Calculated properties

crystal & symmetry & system & method & remark & classical capture barrier from the configuration-coordinate curves (hole capture at charge -1) [eV] \\
\hline
HfZrO$_4$ & #7 & silver substitutional on hafnium ($\mathrm{Ag_{Hf}}$), net spin 1 μB at charge 0 and 0 μB at charge -1 & HISS & the host also self-traps holes; from an extrapolated curve; such barriers missed their lab check, and real ones can be far lower & 0.07 \\